HSE06 predicts that an Ir_Al center in AlN (charge -1, 3 unpaired electrons) has a dNN(Ir–N) of 2.10 Å, an Ir–N stretching force constant for the nearest N atom of 7.3 eV/Å², an Ir–N distance (2nd to 4th nearest N atoms) of 2.13 Å and an Ir–N stretching force constant for the 2nd to 4th nearest N atoms of 7.3 eV/Å².